When SiMe3Cl adsorbed on bare AlN(10-10) (coverage 1.08 per nm², intact) is calculated with r²SCAN+rVV10 (remark: not checked against measurements; at best metastable, as a reacted form is lower in r2SCAN+rVV10), the electronic adsorption energy ΔE_ads, exothermic negative is -1.05 eV.
We ran r²SCAN+rVV10 on a gain peak (mostly the antisymmetric C-H stretch of CH3 bonded to Si) in the infrared difference spectrum (after less before, reacting groups only, field normal to the surface, 20 cm-1 line width) of the step O-H* + SiMe3(NMe2) → O-SiMe3* + HNMe2 on Ge(100)-(2×1) with coadsorbed OH and H (one pair per dimer, all OH along one edge of the dimer row) (in-plane cell area of 1.3 nm²) (remark: not checked against measurements; this method's intensities are noisy on Si and Ge, and weak ones by twofold or more; the product may have lower forms) and found that its IR intensity gain per cell, expressed as a single line of equal peak height is 19 km/mol.
When the (10-11) surface of TaSi2 in P6422 (outer planes as cut: Ta/TaSi/Si/Si at depths of 0.0/0.6/1.1/1.7 Å) is calculated with rev-vdW-DF2 (remark: not checked against measurements), the surface energy σ (at mid-range chemical potentials) is 3.1 J m⁻², the surface energy σ (Si-poor limit) is 3.0 J m⁻² and the surface energy σ (Si-rich limit) is 3.1 J m⁻².
When Pca2_1 HfO2:(Gd,Ti) with 12.5% Gd and 6.25% Ti on the cation sublattice and 3.12% charge-compensating V_O on the O sublattice (unstressed, one Hf26Gd4Ti2O62 SQS, +P to −P along the lowest unconstrained path located, 32 f.u. switched) is calculated with PBEsol (remark: not checked against measurements; the polar phase is strongly distorted), the energy barrier to polarisation reversal, ΔE_b is 52.0 meV per formula unit.
When gaseous SnHF2⁺ (singlet, cation of: difluorohydridotin) is calculated with ωB97X-D3(BJ), the R_Sn–H is 1.666 Å, the centre-to-ligand Sn–F distance is 1.847 Å, the angle F-Sn-F is 108 degrees and the F–Sn–H angle is 126 degrees.
When the Al vacancy on Al/Au-terminated P21/m AuAl(10-1) (ideal cut, lowest-energy termination, cell with β = 92°) is calculated with RPBE (remark: not checked against measurements; a lower form of the defect may exist; may depend on the cell's size; this ideal face wouldn't be stable in equilibrium), the E_f,eff (300 °C, stoichiometric bulk reference) is 0.58 eV.
We ran HSE06-D3//r²SCAN+rVV10 on CO adsorbed on H-terminated Si(110), with one H on each top Si atom (adsorbed as the whole molecule, 0.80 per square nanometre) (remark: not checked against measurements) and found that its electronic adsorption energy ΔE_ads, exothermic negative is -0.12 eV.
When a Zn atom (bonded to 4 O at 1.88 to 2.06 Å) in non-crystalline In–Ga–Zn oxide with [In]:[Ga]:[Zn] = 1:1:2 (defect-free quenched configuration #1) is calculated with r2SCAN (remark: such values missed their lab check; a learned potential made the glass), the ⁶⁷Zn NMR quadrupolar coupling parameter C_Q is 23.5 MHz and the quadrupolar asymmetry parameter η_Q is 0.80.